Computed values

At the r²SCAN level, Sc2HCl (space group P3m1, No. 156) shows a ρ_calc of 3.24 g/cc, a decomposition energy ΔEd (compound minus competing phases) of 121 meV/atom, a cohesive energy per atom of 3.97 eV atom⁻¹ and a DOS at EF of 0.26 per eV per atom.
According to PBE, Nb3Rh17 (space group R-3m) has a ρ_calc of 11.61 g/cc, a decomposition energy ΔEd (compound minus competing phases) of 23 meV/atom, a cohesive energy per atom of 6.21 eV atom⁻¹ and a DOS at EF of 1.14 per eV per atom.
According to r²SCAN, ZrWRu2P2 (space group P21/m) has a ρ_calc of 10.44 g/cc, a decomposition energy ΔEd (compound minus competing phases) of 43 meV/atom, a cohesive energy per atom of 6.29 eV atom⁻¹ and a DOS at EF of 0.44 per eV per atom.
According to r²SCAN, Ca5Pd2 intermetallic (space group C2/c, No. 15) has a ρ_calc of 3.26 g/cc, a decomposition energy ΔEd (compound minus competing phases) of -4 meV/atom, a cohesive energy per atom of 3.14 eV atom⁻¹ and a DOS at EF of 0.57 per eV per atom.
According to r²SCAN+rVV10, Na3YBr6 (space group P21/c) has a ρ_calc of 3.69 g/cc, a decomposition energy ΔEd (compound minus competing phases) of 7 meV/atom and a cohesive energy per atom of 3.59 eV atom⁻¹.
According to r²SCAN+rVV10, Ca3LaBi3 (space group R3c) has a ρ_calc of 6.46 g/cc, a decomposition energy ΔEd (compound minus competing phases) of -19 meV/atom and a cohesive energy per atom of 3.79 eV atom⁻¹.
According to r²SCAN+rVV10, BiBaO2Cl (space group Cmcm, No. 63) has a ρ_calc of 6.39 g/cc, a decomposition energy ΔEd (compound minus competing phases) of -62 meV/atom and a cohesive energy per atom of 4.66 eV atom⁻¹.
At the r²SCAN level, KNaLu2O4 (potassium sodium lutetium oxide) (space group R-3m, No. 166) shows a ρ_calc of 6.96 g/cc, a decomposition energy ΔEd (compound minus competing phases) of 3 meV/atom and a cohesive energy per atom of 5.75 eV atom⁻¹.
According to r²SCAN+rVV10, Pb2PdBr6 (space group P21/c) has a ρ_calc of 6.35 g/cc, a decomposition energy ΔEd (compound minus competing phases) of 1 meV/atom and a cohesive energy per atom of 3.01 eV atom⁻¹.
According to r²SCAN, Sc2Co3Si5 (scandium cobalt silicide) (space group C2/c, No. 15) has a ρ_calc of 4.99 g/cc, a decomposition energy ΔEd (compound minus competing phases) of -20 meV/atom, a cohesive energy per atom of 5.24 eV atom⁻¹ and a DOS at EF of 0.28 per eV per atom.
According to r²SCAN, DyBO3 (space group P-1) has a ρ_calc of 7.26 g/cc and a decomposition energy ΔEd (compound minus competing phases) of 45 meV/atom. Experiment gives DyBO3 (L-DyBO3 (vaterite-type, L-YBO3 structure)) a density of 6.68 g/cm³.
At the r²SCAN level, SrNiSi3 (strontium nickel silicide) (space group I4mm, No. 107) shows a ρ_calc of 4.50 g/cc, a cohesive energy per atom of 4.54 eV atom⁻¹ and a DOS at EF of 0.31 per eV per atom.
According to r²SCAN, MoB2P4 (space group P63mc, No. 186) has a ρ_calc of 4.22 g/cc and a cohesive energy per atom of 4.99 eV atom⁻¹.
According to r²SCAN+rVV10, Th2Ni2I (thorium nickel iodide) (space group P-6m2, No. 187) has a ρ_calc of 9.36 g/cc, a decomposition energy ΔEd (compound minus competing phases) of 27 meV/atom, a cohesive energy per atom of 5.45 eV atom⁻¹ and a DOS at EF of 0.62 per eV per atom.
According to r²SCAN+rVV10, GdTeI (space group Pmmn, No. 59) has a ρ_calc of 5.86 g/cc, a decomposition energy ΔEd (compound minus competing phases) of 6 meV/atom and a cohesive energy per atom of 4.37 eV atom⁻¹.
At the r²SCAN+rVV10 level, NiSe2 (nickel selenide) (space group Fd-3m, No. 227) shows a ρ_calc of 6.14 g/cc, a decomposition energy ΔEd (compound minus competing phases) of 29 meV/atom, a cohesive energy per atom of 3.75 eV atom⁻¹ and a DOS at EF of 0.40 per eV per atom. In experiments on NiSe2 (Pa-3), the density is 6.7948 g/cm³ (300 K).